1. β-Si3N4(0001) with 6.0 NH2 and 6.0 NH per nm², etch step (*N)2SiF2 + H(g) → (*N)SiHF2 + *N• (H• breaking the Si-N back bond, from the Si side; once the site has reacted with 1 HF; the site also has a dative bond to *NH2), 1.50 nm² cell: transition-state theory on r2SCAN+rVV10 (remark: this method missed its lab check on barriers; a lower path may exist; semilocal DFT tends to lower or remove radicals' barriers) log10 of the rate per empty site in s⁻¹ for gas-phase reactant at 1 Torr crossing the barrier at 25 °C -2.4, log10 of the rate per empty site in s⁻¹ for gas-phase reactant at 1 Torr crossing the barrier at 250 °C 0.6, log10 of the rate per empty site in s⁻¹ for gas-phase reactant at 1 Torr crossing the barrier at 600 °C 2.2